Relaxed structures from a DFT study of Au on Al's site at the Sb core of the 90° Shockley partial in AlSb (F-43m)

They can include metastable forms and reference structures, such as a clean host or a free molecule. Learned potentials proposed many of the starting structures, and made any amorphous part.

The defect in the dipole's cell (Al287AuSb288, charge -3, net moment 1 μB), relaxed in r2SCAN:
576
Lattice="21.3824 -21.4636 0.0156 23.9224 21.4636 -0.0279 0 0 17.4789" pbc="T T T"
Al 24.743 -17.433 0.014
Sb 24.636 -14.756 0.01
Al 19.595 -13.853 0.01
Al 27.123 -13.813 0.006
Sb 11.957 -11.175 0.015
Sb 19.562 -11.17 0.01
Sb 27.093 -11.152 0.006
Al 22.088 -10.281 0.009
Sb 22.121 -7.603 0.013
Sb 29.626 -7.612 0.008
Al 9.37 -6.667 0.015
Al 17.091 -6.691 0.003
Al 24.645 -6.702 0.011
Al 32.137 -6.726 0.025
Sb 32.199 -4.07 0.032
Sb 9.276 -3.987 0.018
Sb 17.221 -4.014 -0.001
Sb 24.764 -4.028 0.014
Al 4.174 -3.119 0.012
Al 19.789 -3.129 0.007
Al 27.291 -3.114 0.009
Sb 20.157 -0.468 0.004
Al 1.237 0.453 0.025
Al 22.688 0.453 -0.003
Sb 23.036 3.119 0.008
Sb 30.702 3.073 0.009
Sb 38.59 3.091 0.01
Sb 15.638 3.263 -0.002
Al 25.584 4.021 0.013
Al 18.133 4.078 0.009
Sb 33.322 6.644 0.01
Sb 18.208 6.733 0.011
Sb 25.699 6.703 0.007
Al 20.711 7.612 0.006
Al 28.241 7.588 0.014
Al 35.862 7.571 -0.004
Sb 13.215 10.261 -0.011
Sb 20.731 10.279 0.006
Sb 28.27 10.275 0.002
Al 15.719 11.136 0.03
Al 23.235 11.184 -0.003
Al 30.803 11.173 0.011
Sb 23.19 13.86 -0.01
Sb 30.771 13.862 -0.007
Al 18.179 14.682 -0.013
Al 25.7 14.759 -0.012
Sb 25.585 17.435 -0.023
Al 20.539 18.316 -0.021
Sb 3.789 -0.451 0.094
Al 8.662 0.435 0.063
Al 33.327 3.921 0.096
Sb 15.686 13.791 0.072
Al 34.71 -3.186 0.162
Al 15.093 0.675 0.324
Sb 35.13 -0.588 0.724
Al 12.73 0.666 1.406
Sb 37.852 -0.654 1.891
Sb 13.32 -3.889 2.021
Al 13.259 -6.596 2.117
Sb 31.277 -0.53 2.141
Sb 11.941 3.176 2.061
Al 7.068 4.082 2.141
Al 9.478 7.643 2.124
Sb 18.484 -18.325 2.187
Al 20.991 -17.425 2.195
Sb 20.87 -14.75 2.192
Sb 28.369 -14.72 2.173
Al 15.754 -13.874 2.191
Al 23.381 -13.858 2.193
Sb 15.755 -11.171 2.187
Sb 23.339 -11.185 2.191
Sb 30.832 -11.172 2.172
Al 18.292 -10.274 2.197
Al 25.848 -10.28 2.194
Al 33.352 -10.339 2.187
Al 10.694 -10.236 2.206
Sb 33.337 -7.699 2.192
Sb 18.33 -7.586 2.205
Sb 25.871 -7.614 2.194
Sb 10.707 -7.518 2.197
Al 20.874 -6.702 2.201
Al 28.383 -6.727 2.188
Sb 28.47 -4.067 2.188
Sb 5.495 -3.993 2.204
Sb 21.002 -4.024 2.21
Al 38.237 -3.273 2.176
Al 30.97 -3.156 2.195
Al 15.966 -3.067 2.165
Al 23.547 -3.117 2.2
Al 8.02 -3.038 2.242
Sb 23.861 -0.449 2.205
Al 19.041 0.439 2.227
Al 26.416 0.455 2.17
Al 42.804 0.47 2.158
Sb 4.609 3.118 2.182
Sb 19.302 3.113 2.195
Sb 26.841 3.119 2.194
Al 37.149 3.918 2.178
Al 21.815 4.019 2.197
Al 29.439 3.978 2.198
Al 14.388 4.153 2.154
Sb 37.151 6.639 2.17
Sb 21.934 6.696 2.191
Sb 29.513 6.679 2.194
Sb 14.455 6.794 2.188
Al 32.076 7.549 2.22
Al 16.969 7.608 2.195
Al 24.452 7.605 2.191
Sb 16.977 10.262 2.205
Sb 24.488 10.287 2.185
Sb 32.093 10.267 2.193
Al 19.474 11.162 2.19
Al 27.011 11.189 2.185
Sb 19.43 13.827 2.185
Sb 26.982 13.873 2.177
Al 21.92 14.742 2.176
Al 29.505 14.787 2.181
Sb 21.802 17.413 2.163
Al 24.288 18.328 2.16
Sb 23.944 21.001 2.172
Al 35.821 -6.8 2.29
Sb 16.545 -0.448 2.26
Al 5.108 0.462 2.252
Sb 34.583 3.056 2.277
Sb 35.762 -4.155 2.398
Sb 7.71 -0.364 2.413
Au 33.674 0.555 2.679
Sb 12.771 -0.403 3.938
Al 38.884 0.433 4.168
Sb 14.503 -7.518 4.34
Al 12.163 -2.999 4.265
Sb 41.49 -0.457 4.273
Al 30.109 0.415 4.275
Sb 15.555 3.113 4.319
Sb 38.556 3.105 4.332
Al 41.086 4.017 4.336
Al 10.739 4.125 4.271
Sb 10.724 6.78 4.297
Sb 25.566 17.421 4.347
Al 20.537 18.34 4.336
Sb 22.255 -18.335 4.379
Al 24.753 -17.432 4.383
Sb 17.065 -14.76 4.369
Sb 24.63 -14.762 4.378
Al 19.59 -13.864 4.376
Al 27.129 -13.862 4.373
Sb 11.959 -11.185 4.385
Sb 19.563 -11.182 4.375
Sb 27.078 -11.198 4.375
Al 22.088 -10.289 4.377
Al 29.582 -10.318 4.363
Al 14.483 -10.23 4.363
Sb 29.574 -7.671 4.374
Sb 22.127 -7.612 4.379
Al 32.093 -6.867 4.377
Al 17.067 -6.658 4.388
Al 24.648 -6.704 4.378
Al 9.452 -6.542 4.387
Sb 32.07 -4.244 4.36
Sb 39.477 -4.1 4.382
Sb 17.163 -3.969 4.401
Sb 24.771 -4.032 4.38
Sb 9.482 -3.808 4.392
Al 4.147 -3.131 4.378
Al 19.754 -3.11 4.393
Al 27.297 -3.128 4.372
Sb 3.784 -0.459 4.375
Sb 27.575 -0.461 4.373
Al 15.271 0.426 4.418
Al 1.257 0.46 4.357
Al 22.682 0.454 4.421
Sb 23.045 3.121 4.383
Sb 30.692 3.064 4.396
Sb 8.244 3.261 4.359
Al 33.33 3.894 4.437
Al 18.061 4.003 4.371
Al 25.591 4.026 4.374
Sb 33.321 6.629 4.436
Sb 18.175 6.676 4.375
Sb 25.711 6.712 4.373
Al 20.683 7.578 4.373
Al 28.253 7.607 4.369
Al 35.863 7.559 4.359
Al 13.219 7.65 4.369
Sb 13.21 10.294 4.375
Sb 20.717 10.25 4.368
Sb 28.296 10.303 4.366
Al 15.73 11.12 4.393
Al 23.221 11.166 4.369
Al 30.833 11.222 4.367
Sb 15.708 13.764 4.421
Sb 23.18 13.843 4.36
Sb 30.839 13.931 4.359
Al 18.181 14.701 4.376
Al 25.687 14.746 4.358
Sb 20.128 -0.448 4.473
Al 34.479 -3.24 4.597
Al 8.827 0.671 4.698
Sb 33.948 -0.639 5.085
Al 11.185 0.659 5.784
Sb 31.352 -0.671 6.369
Sb 37.897 -0.506 6.429
Sb 11.915 3.172 6.437
Sb 15.767 -11.157 6.543
Sb 30.833 -11.179 6.547
Al 13.255 -6.597 6.546
Sb 13.309 -3.888 6.54
Al 30.954 -3.29 6.546
Al 38.208 -3.185 6.541
Al 42.771 0.455 6.457
Al 14.409 4.043 6.516
Al 29.409 4.01 6.54
Sb 14.439 6.71 6.536
Sb 37.188 6.689 6.542
Al 9.484 7.629 6.499
Sb 19.44 13.799 6.544
Sb 26.969 13.854 6.542
Al 21.92 14.746 6.541
Al 29.491 14.758 6.539
Sb 21.806 17.424 6.522
Al 24.293 18.338 6.529
Sb 23.957 21.016 6.51
Sb 18.461 -18.336 6.552
Al 20.977 -17.437 6.562
Sb 20.86 -14.759 6.564
Sb 28.365 -14.715 6.575
Al 15.787 -13.851 6.554
Al 23.375 -13.867 6.565
Sb 23.333 -11.192 6.565
Al 18.304 -10.273 6.558
Al 25.842 -10.29 6.558
Al 33.343 -10.319 6.577
Al 10.695 -10.237 6.567
Sb 33.333 -7.676 6.584
Sb 18.345 -7.591 6.556
Sb 25.861 -7.624 6.565
Sb 10.706 -7.522 6.569
Al 28.376 -6.754 6.563
Al 35.845 -6.849 6.623
Al 20.887 -6.705 6.563
Sb 28.439 -4.096 6.57
Sb 5.468 -4.028 6.553
Sb 21.021 -4.031 6.563
Al 7.98 -3.063 6.557
Al 23.567 -3.121 6.569
Al 15.922 -3.035 6.608
Sb 23.92 -0.457 6.587
Al 18.82 0.45 6.64
Al 4.895 0.452 6.603
Al 26.45 0.469 6.572
Sb 4.603 3.129 6.558
Sb 19.273 3.106 6.564
Sb 26.831 3.135 6.567
Al 21.8 4.009 6.561
Al 37.267 3.992 6.556
Al 7.071 4.09 6.572
Sb 21.926 6.689 6.56
Sb 29.501 6.703 6.563
Al 16.948 7.576 6.559
Al 24.447 7.594 6.556
Al 32.051 7.599 6.579
Sb 16.971 10.234 6.571
Sb 24.483 10.275 6.553
Sb 32.083 10.3 6.564
Al 19.471 11.136 6.553
Al 27.007 11.172 6.551
Sb 35.801 -4.21 6.67
Sb 7.382 -0.442 6.654
Sb 34.739 3.063 6.66
Sb 16.209 -0.364 6.78
Al 35.428 0.447 6.951
Sb 11.152 -0.428 8.296
Al 11.792 -3.028 8.626
Al 39.122 0.418 8.593
Al 10.751 4.108 8.635
Sb 22.247 -18.337 8.748
Sb 17.066 -14.752 8.745
Al 27.124 -13.813 8.746
Sb 19.561 -11.172 8.75
Sb 27.094 -11.151 8.746
Al 14.494 -10.266 8.733
Al 29.607 -10.273 8.732
Sb 14.537 -7.57 8.708
Sb 29.627 -7.61 8.748
Al 17.091 -6.692 8.744
Sb 39.476 -4.128 8.7
Sb 17.223 -4.015 8.741
Sb 27.752 -0.452 8.7
Sb 41.647 -0.47 8.677
Al 30.358 0.428 8.658
Sb 8.308 3.124 8.724
Sb 23.036 3.121 8.75
Sb 30.701 3.099 8.717
Sb 38.581 3.073 8.736
Sb 15.637 3.263 8.738
Al 41.097 4.026 8.723
Al 18.131 4.081 8.749
Sb 18.206 6.735 8.748
Sb 25.696 6.706 8.748
Sb 10.716 6.76 8.682
Al 13.222 7.609 8.721
Al 20.709 7.614 8.745
Al 35.87 7.566 8.729
Sb 13.214 10.258 8.732
Sb 20.73 10.281 8.744
Sb 28.269 10.275 8.743
Al 23.234 11.185 8.736
Sb 23.19 13.861 8.728
Sb 30.77 13.864 8.735
Al 18.184 14.677 8.72
Al 25.699 14.759 8.727
Sb 25.584 17.436 8.715
Al 20.544 18.313 8.709
Al 24.744 -17.433 8.754
Sb 24.636 -14.755 8.75
Al 19.592 -13.856 8.75
Sb 11.956 -11.179 8.756
Al 22.089 -10.28 8.751
Sb 22.127 -7.601 8.755
Al 9.37 -6.667 8.756
Al 24.654 -6.698 8.754
Al 32.143 -6.742 8.768
Sb 32.196 -4.075 8.768
Sb 9.275 -3.987 8.758
Sb 24.784 -4.02 8.76
Al 4.173 -3.118 8.75
Al 19.792 -3.127 8.752
Al 27.318 -3.113 8.756
Sb 3.787 -0.451 8.832
Sb 20.163 -0.466 8.752
Al 8.663 0.434 8.802
Al 1.235 0.453 8.76
Al 22.695 0.454 8.751
Al 33.315 3.935 8.789
Al 25.583 4.025 8.751
Sb 33.324 6.648 8.757
Al 28.238 7.587 8.75
Al 15.727 11.106 8.758
Al 30.801 11.176 8.752
Sb 15.702 13.754 8.788
Al 34.727 -3.286 8.907
Al 15.089 0.677 9.065
Sb 35.275 -0.68 9.383
Al 12.727 0.667 10.147
Sb 37.885 -0.67 10.687
Sb 13.319 -3.891 10.76
Sb 11.94 3.176 10.802
Sb 18.485 -18.326 10.926
Al 20.994 -17.423 10.934
Sb 20.872 -14.747 10.932
Sb 28.368 -14.72 10.913
Al 15.748 -13.895 10.932
Al 23.384 -13.853 10.933
Sb 15.748 -11.188 10.927
Sb 23.348 -11.177 10.931
Sb 30.83 -11.172 10.914
Al 18.288 -10.281 10.937
Al 25.858 -10.267 10.935
Al 33.348 -10.342 10.931
Al 10.694 -10.239 10.946
Sb 33.333 -7.699 10.943
Sb 18.331 -7.591 10.945
Sb 25.891 -7.597 10.935
Sb 10.706 -7.521 10.937
Al 20.877 -6.702 10.941
Al 28.408 -6.702 10.933
Al 13.259 -6.598 10.857
Sb 5.493 -3.991 10.943
Sb 28.518 -4.029 10.939
Al 38.268 -3.308 10.915
Al 15.964 -3.067 10.904
Al 23.562 -3.113 10.942
Sb 31.362 -0.479 10.928
Sb 23.919 -0.446 10.934
Al 26.497 0.452 10.9
Al 42.794 0.468 10.882
Sb 4.61 3.119 10.921
Sb 19.3 3.117 10.936
Sb 26.849 3.122 10.928
Al 37.175 3.879 10.92
Al 21.814 4.024 10.938
Al 29.442 3.976 10.94
Al 7.068 4.082 10.881
Al 14.386 4.153 10.894
Sb 37.133 6.608 10.91
Sb 21.932 6.7 10.931
Sb 29.513 6.675 10.931
Sb 14.454 6.793 10.928
Al 9.478 7.642 10.865
Al 16.97 7.605 10.936
Al 24.449 7.608 10.932
Sb 16.979 10.256 10.946
Sb 24.486 10.289 10.925
Sb 32.092 10.266 10.934
Al 19.474 11.161 10.928
Al 27.009 11.188 10.925
Sb 19.43 13.827 10.922
Sb 26.98 13.873 10.916
Al 21.92 14.741 10.914
Al 29.503 14.789 10.921
Sb 21.801 17.413 10.898
Al 24.287 18.328 10.897
Sb 23.936 21.001 10.903
Al 35.844 -6.885 11.011
Sb 21.012 -4.022 10.95
Al 31.044 -3.153 10.966
Al 8.019 -3.038 10.981
Sb 16.541 -0.448 10.999
Al 19.034 0.444 10.965
Al 5.109 0.463 10.99
Sb 34.535 3.044 11.026
Al 32.07 7.55 10.962
Sb 35.822 -4.254 11.097
Sb 7.711 -0.364 11.152
Al 33.865 0.437 11.313
Sb 12.768 -0.403 12.677
Al 12.161 -3 13.004
Sb 41.515 -0.461 13.013
Al 38.919 0.435 12.974
Al 10.739 4.125 13.011
Sb 10.724 6.779 13.037
Sb 22.258 -18.333 13.116
Al 24.756 -17.429 13.122
Sb 17.065 -14.762 13.112
Sb 24.634 -14.757 13.117
Al 19.592 -13.863 13.116
Al 27.132 -13.854 13.113
Sb 11.958 -11.192 13.123
Sb 19.566 -11.181 13.115
Sb 27.085 -11.188 13.115
Al 22.092 -10.285 13.116
Al 29.589 -10.302 13.104
Al 14.482 -10.236 13.103
Sb 29.588 -7.651 13.12
Sb 22.135 -7.608 13.117
Sb 14.503 -7.522 13.078
Al 32.102 -6.825 13.128
Al 17.066 -6.66 13.126
Al 24.658 -6.696 13.119
Al 9.451 -6.543 13.126
Sb 32.122 -4.192 13.147
Sb 39.485 -4.105 13.137
Sb 17.162 -3.971 13.137
Sb 24.792 -4.024 13.119
Sb 9.481 -3.809 13.131
Al 4.145 -3.13 13.116
Al 19.754 -3.109 13.127
Al 27.324 -3.116 13.13
Sb 3.783 -0.459 13.111
Sb 27.645 -0.452 13.114
Al 1.257 0.462 13.088
Al 22.695 0.453 13.139
Sb 15.554 3.113 13.058
Sb 23.05 3.121 13.118
Sb 38.557 3.1 13.09
Sb 8.244 3.261 13.099
Al 18.059 4.006 13.112
Al 25.598 4.023 13.117
Al 41.092 4.017 13.077
Sb 18.173 6.68 13.121
Sb 25.711 6.71 13.11
Al 13.219 7.649 13.109
Al 20.682 7.58 13.115
Al 28.253 7.602 13.113
Al 35.869 7.55 13.109
Sb 13.211 10.294 13.117
Sb 20.714 10.253 13.11
Sb 28.295 10.299 13.104
Al 15.734 11.109 13.139
Al 23.219 11.168 13.11
Al 30.83 11.224 13.107
Sb 23.178 13.844 13.101
Sb 30.837 13.933 13.097
Al 18.184 14.695 13.118
Al 25.686 14.746 13.098
Sb 25.563 17.421 13.085
Al 20.545 18.334 13.079
Sb 20.137 -0.448 13.199
Al 15.268 0.427 13.156
Al 30.204 0.4 13.167
Sb 30.677 3.072 13.154
Al 33.303 3.903 13.244
Sb 33.324 6.624 13.171
Sb 15.715 13.75 13.174
Al 34.593 -3.301 13.267
Al 8.826 0.671 13.438
Sb 34.28 -0.704 13.652
Al 11.184 0.659 14.524
Sb 37.964 -0.505 15.226
Al 42.792 0.458 15.202
Sb 11.915 3.171 15.177
Al 9.485 7.632 15.238
Sb 23.971 21.015 15.246
Sb 18.466 -18.334 15.291
Al 20.98 -17.435 15.299
Sb 20.865 -14.756 15.303
Sb 28.366 -14.713 15.314
Al 15.784 -13.856 15.298
Al 23.379 -13.862 15.304
Sb 15.765 -11.161 15.283
Sb 23.339 -11.185 15.304
Sb 30.835 -11.175 15.286
Al 18.302 -10.275 15.297
Al 25.849 -10.277 15.298
Al 33.343 -10.312 15.315
Al 10.695 -10.238 15.306
Sb 33.335 -7.669 15.326
Sb 18.344 -7.593 15.293
Sb 25.876 -7.609 15.306
Sb 10.705 -7.522 15.306
Al 20.885 -6.706 15.299
Al 28.391 -6.72 15.308
Al 13.255 -6.597 15.283
Sb 28.488 -4.06 15.318
Sb 5.467 -4.028 15.292
Sb 21.017 -4.032 15.295
Sb 13.309 -3.888 15.278
Al 30.994 -3.155 15.318
Al 38.218 -3.183 15.301
Al 7.979 -3.063 15.296
Al 23.563 -3.122 15.3
Al 15.921 -3.035 15.344
Sb 31.5 -0.558 15.261
Sb 23.912 -0.459 15.306
Al 4.893 0.452 15.34
Al 26.441 0.464 15.297
Sb 4.603 3.129 15.297
Sb 19.274 3.106 15.301
Sb 26.835 3.13 15.308
Al 14.409 4.043 15.255
Al 21.803 4.007 15.298
Al 29.417 4.005 15.33
Al 37.25 3.978 15.315
Al 7.071 4.091 15.311
Sb 14.439 6.71 15.276
Sb 21.927 6.688 15.298
Sb 29.501 6.699 15.304
Sb 37.184 6.678 15.292
Al 16.946 7.582 15.306
Al 24.449 7.592 15.296
Al 32.05 7.596 15.326
Sb 16.967 10.242 15.327
Sb 24.484 10.274 15.292
Sb 32.084 10.298 15.296
Al 19.47 11.137 15.296
Al 27.007 11.17 15.29
Sb 19.439 13.799 15.291
Sb 26.969 13.853 15.28
Al 21.919 14.746 15.284
Al 29.491 14.758 15.278
Sb 21.805 17.423 15.27
Al 24.293 18.337 15.27
Al 35.844 -6.834 15.366
Sb 35.807 -4.199 15.431
Sb 7.38 -0.442 15.393
Al 18.823 0.449 15.37
Sb 34.726 3.026 15.417
Sb 16.211 -0.364 15.515
Al 35.482 0.41 15.714
Sb 11.152 -0.428 17.036
Sb 14.537 -7.567 17.445
Al 11.793 -3.028 17.365
Sb 41.686 -0.466 17.424
Al 30.224 0.404 17.412
Al 39.18 0.445 17.365
Al 10.752 4.109 17.374
Sb 10.717 6.762 17.42
Sb 22.246 -18.338 17.488
Sb 17.071 -14.745 17.487
Al 14.493 -10.262 17.472
Al 29.606 -10.272 17.47
Sb 39.472 -4.127 17.461
Sb 27.64 -0.454 17.466
Sb 8.308 3.124 17.463
Al 41.098 4.033 17.46
Al 13.223 7.612 17.459
